DFT results

Al1 Ge1 Li1 (#216), Ge-site N by r2SCAN with HSE06 band edges -> unpaired electrons (charge +1) 0.00, unpaired electrons (charge 0) 1
BaSm2PtO5 (P4/mbm), F on O's site, site 2b at 0 0 0.5 by r2SCAN with HSE06 band edges -> unpaired electrons (charge +1) 0.00, unpaired electrons (charge 0) 1, unpaired electrons (charge -1) 0.00
ICl3 (P21/c), Cl vacancy, site 4e at 0.29 0.08 0.32 by r2SCAN+rVV10 with HSE06 band edges -> unpaired electrons (charge +1) 0.00, unpaired electrons (charge 0) 1, unpaired electrons (charge -1) 0.00
cubic Mg3N2, missing N atom, on the 8a site, fractional coordinates 0, 0, 0 by r2SCAN with HSE06 band edges -> unpaired electrons (charge +3) 0.00, unpaired electrons (charge +2) 1, unpaired electrons (charge +1) 0.00
KLi4NbO5 (P-1), N on O's site, site 2i at 0.42 0.71 0.87 by r2SCAN with HSE06 band edges (remark: further charges may be stable) -> unpaired electrons (charge +3) 0.00, unpaired electrons (charge +2) 1, unpaired electrons (charge 0) 1, unpaired electrons (charge -1) 0.00
orthorhombic BaF2 (Pnma), La on Ba's site by r2SCAN with HSE06 band edges (remark: further charges may be stable) -> unpaired electrons (charge +1) 0.00, unpaired electrons (charge 0) 1
Ba2 O8 Si3 (#4), Ba-site La, on the 2a site, fractional coordinates 0.08, 0, 0.11 by r2SCAN with HSE06 band edges (remark: further charges may be stable) -> unpaired electrons (charge +1) 0.00, unpaired electrons (charge 0) 1
Ca1 F6 Sn2 (#2), missing F atom, lattice site 2i, frac. coords [0.14, 0.92, 0.4] by r2SCAN+rVV10 with HSE06 band edges -> unpaired electrons (charge +1) 0.00, unpaired electrons (charge 0) 1, unpaired electrons (charge -1) 0.00
Al3 Ge2 O14 Sb1 Sr3 (#150), Sb-site W by r2SCAN with HSE06 band edges -> unpaired electrons (charge +1) 0.00, unpaired electrons (charge 0) 1, unpaired electrons (charge -1) 2
lapieite (CuNiSbS3), Sb-site Eu by r2SCAN with HSE06 band edges -> unpaired electrons (charge 0) 6, unpaired electrons (charge -1) 7
S3 Sc2 (#12), Sc-site Mn, on the 2a site, fractional coordinates 0, 0, 0 by r2SCAN with HSE06 band edges -> unpaired electrons (charge +1) 3, unpaired electrons (charge 0) 4, unpaired electrons (charge -1) 5
MgGeP2 (I-42d), P on Ge's site by r2SCAN with HSE06 band edges -> unpaired electrons (charge +1) 0.00, unpaired electrons (charge 0) 1, unpaired electrons (charge -1) 0.00
Ca1 Hf4 O12 Sr3 (#6), Sr-site Li, on the 1a site, fractional coordinates 0.48, 0, 0.51 by r2SCAN with HSE06 band edges -> unpaired electrons (charge +1) 0.00, unpaired electrons (charge 0) 1, unpaired electrons (charge -1) 0.00
Ga1 Nb1 O6 Sr2 (#87), missing O atom, at (0, 0, 0.25) on a 4e lattice site by r2SCAN with HSE06 band edges (remark: further charges may be stable) -> unpaired electrons (charge +2) 0.00, unpaired electrons (charge 0) 0.00, unpaired electrons (charge -1) 1, unpaired electrons (charge -2) 2
wurtzite AlSb, Sb-site O by r2SCAN+rVV10 with HSE06 band edges (remark: further charges may be stable) -> unpaired electrons (charge +1) 0.00, unpaired electrons (charge -1) 0.00, unpaired electrons (charge -2) 1
black P (#64), S on a lattice site by r2SCAN+rVV10 with HSE06 band edges -> unpaired electrons (charge +1) 0.00, unpaired electrons (charge 0) 1, unpaired electrons (charge -1) 0.00